DFT results

When In2Ge2S7 (Fd-3m) is calculated with SevenNet-0 (machine-learned potential), the Hill shear modulus is 19.21 GPa, the isotropic Young's modulus in the Voigt–Reuss–Hill (VRH) scheme is 53.56 GPa, the elastic tensor component C11 is 128.4 GPa, the elastic tensor component C12 is 62.59 GPa, the elastic tensor component C44 is 13.18 GPa and the ν (Hill average) is 0.394.
We ran Stillinger-Weber (force field) on Hg4SSe2Te (R3m) and found that its Hill shear modulus is 17.21 GPa, its isotropic Young's modulus in the Voigt–Reuss–Hill (VRH) scheme is 46.39 GPa, its elastic tensor component C11 is 73.51 GPa, its elastic tensor component C12 is 39.04 GPa, its elastic tensor component C13 is 37.77 GPa and its elastic tensor component C33 is 82.31 GPa.
We ran SevenNet-0 (machine-learned potential) on Ti2CoRuSi2 (R3m) (remark: doubtful: it relaxed to a cell whose proportions differ from the given one's by over 8%) and found that its Hill shear modulus is 40.18 GPa, its isotropic Young's modulus in the Voigt–Reuss–Hill (VRH) scheme is 111.9 GPa, its elastic tensor component C11 is 271.8 GPa, its elastic tensor component C12 is 151.6 GPa, its elastic tensor component C13 is 115.6 GPa and its elastic tensor component C33 is 254.5 GPa.
We ran PET-OMat-S (machine-learned potential) on Nb2Fe3Al intermetallic (P4/mmm, tetragonal) and found that its Hill shear modulus is 73.40 GPa, its isotropic Young's modulus in the Voigt–Reuss–Hill (VRH) scheme is 194.3 GPa, its elastic tensor component C11 is 271.4 GPa, its elastic tensor component C12 is 140.2 GPa, its elastic tensor component C13 is 133.9 GPa and its elastic tensor component C33 is 290.4 GPa.
When Fe2CoPtNi2 intermetallic (P4mm, tetragonal) is calculated with PBEsol, the Hill shear modulus is 90.53 GPa, the isotropic Young's modulus in the Voigt–Reuss–Hill (VRH) scheme is 239.3 GPa, the elastic tensor component C11 is 396.9 GPa, the elastic tensor component C12 is 111.8 GPa, the elastic tensor component C13 is 178.3 GPa and the elastic tensor component C33 is 288.4 GPa.
We ran PET-OMat-S (machine-learned potential) on Pd3Zn8 intermetallic (C2/m, monoclinic) and found that its Hill shear modulus is 35.08 GPa, its isotropic Young's modulus in the Voigt–Reuss–Hill (VRH) scheme is 95.26 GPa, its ν (Hill average) is 0.357, its v_L (polycrystal) is 4.248 km/s, its aggregate shear-wave velocity V_S is 2.001 km/s and its θ_D^el is 274.9 K.
When Hg2SeTe5Zn4 (P3m1, trigonal) is calculated with PBEsol, the Hill shear modulus is 19.27 GPa, the isotropic Young's modulus in the Voigt–Reuss–Hill (VRH) scheme is 50.99 GPa, the elastic tensor component C11 is 75.56 GPa, the elastic tensor component C12 is 33.86 GPa, the elastic tensor component C13 is 31.10 GPa and the elastic tensor component C33 is 89.00 GPa.
We ran HSE06 on BaSrScRuO6 (F-43m) (remark: not the ground state) and found that its Hill shear modulus is 99.14 GPa, its isotropic Young's modulus in the Voigt–Reuss–Hill (VRH) scheme is 248.2 GPa, its elastic tensor component C11 is 314.7 GPa, its elastic tensor component C12 is 92.65 GPa, its elastic tensor component C44 is 91.91 GPa and its highest spin magnetic moment among all atomic sites is 1.820 μ_B.
We ran MACE-MPA-0 (machine-learned potential) on FePt5Zn4 intermetallic (P4/mmm, tetragonal) and found that its Hill shear modulus is 70.15 GPa, its isotropic Young's modulus in the Voigt–Reuss–Hill (VRH) scheme is 186.5 GPa, its elastic tensor component C11 is 295.0 GPa, its elastic tensor component C12 is 104.3 GPa, its elastic tensor component C13 is 150.1 GPa and its elastic tensor component C33 is 239.9 GPa.
We ran PET-OMAD-S (machine-learned potential) on Al3As4In3Sb2 (Cm, monoclinic) and found that its Hill shear modulus is 25.59 GPa, its isotropic Young's modulus in the Voigt–Reuss–Hill (VRH) scheme is 66.31 GPa, its ν (Hill average) is 0.295, its Vickers hardness (empirical model) is 3.864 GPa, its v_L (polycrystal) is 4.249 km/s and its aggregate shear-wave velocity V_S is 2.289 km/s.
We ran SevenNet-l3i5 (machine-learned potential) on Ca3Mg2Cu2As4 (P-3m1) and found that its Hill shear modulus is 32.59 GPa, its isotropic Young's modulus in the Voigt–Reuss–Hill (VRH) scheme is 82.34 GPa, its elastic tensor component C11 is 119.2 GPa, its elastic tensor component C12 is 45.67 GPa, its elastic tensor component C13 is 33.46 GPa and its elastic tensor component C33 is 75.28 GPa.
When As4Cd2GeSn (I-42m, tetragonal) is calculated with SevenNet-l3i5 (machine-learned potential), the Hill shear modulus is 17.44 GPa, the isotropic Young's modulus in the Voigt–Reuss–Hill (VRH) scheme is 46.83 GPa, the elastic tensor component C11 is 64.42 GPa, the elastic tensor component C12 is 40.36 GPa, the elastic tensor component C13 is 41.35 GPa and the elastic tensor component C33 is 71.61 GPa.